Simulation summary

When KYBeTe3 in Cmcm is calculated with r²SCAN+rVV10, the band centre from the valence band top (filled shells, Te 5p) is -2.05 eV. We ran DFT-r2SCAN on BeGeAsP in I212121 and found that its band centre from the valence band top (filled shells, As 4p) is -3.21 eV, its electrons per atom (filled shells, P 3p) is 3.6 and its band centre from the valence band top (filled shells, P 3p) is -3.48 eV. When Rb4In2S5 in P-1, No. 2 is calculated with r²SCAN+rVV10, the band centre from the valence band top (filled shells, S 3p) is -1.25 eV. We ran r²SCAN+rVV10 on Cs2Ce2MgSe6 in C2/m, No. 12 and found that its band centre from the valence band top (filled shells, Se 4p) is -1.06 eV. When KGaI2 in Cm is calculated with r²SCAN+rVV10, the band centre from the valence band top (filled shells, I 5p) is -2.11 eV. We ran r²SCAN+rVV10 on Pb2PoI2 in R-3m, No. 166 and found that its band centre from the valence band top (filled shells, I 5p) is -2.04 eV. When Cu3SbS3 in P212121, No. 19 is calculated with DFT-r2SCAN, the band centre from the valence band top (filled shells, S 3p) is -4.16 eV. When CsLiSnSe2 in C2/m is calculated with r²SCAN+rVV10, the band centre from the valence band top (filled shells, Se 4p) is -1.83 eV. When Cs2TiBr4Cl2 in C2/m, No. 12 is calculated with r²SCAN+rVV10, the band centre from the valence band top (filled shells, Cl 3p) is -2.02 eV. When SrLaCuTe3 in Cmcm, No. 63 is calculated with r²SCAN+rVV10, the band centre from the valence band top (filled shells, Te 5s) is -10.64 eV, the electrons per atom (filled shells, Te 5p) is 4.9 and the band centre from the valence band top (filled shells, Te 5p) is -2.25 eV. When RbAgPS3 in C2/m is calculated with r²SCAN+rVV10, the band centre from the valence band top (filled shells, S 3p) is -2.32 eV. When Ag3TaSe2S2 in Cmm2, No. 35 is calculated with r²SCAN+rVV10, the band centre from the valence band top (filled shells, S 3p) is -3.36 eV. When RbSr2US5 in Immm is calculated with r²SCAN+rVV10, the band centre from the valence band top (filled shells, S 3p) is -1.89 eV. We ran r²SCAN+rVV10 on Na2Ga2Te3S in C2 and found that its band centre from the valence band top (filled shells, Te 5p) is -1.67 eV, its electrons per atom (filled shells, S 3p) is 4.8 and its band centre from the valence band top (filled shells, S 3p) is -2.58 eV. We ran r²SCAN+rVV10 on CsUS3 in P63/mmc, No. 194 and found that its band centre from the valence band top (filled shells, S 3p) is -1.91 eV. When Ag3SbS3 in P21/c is calculated with DFT-r2SCAN, the band centre from the valence band top (filled shells, S 3p) is -2.95 eV.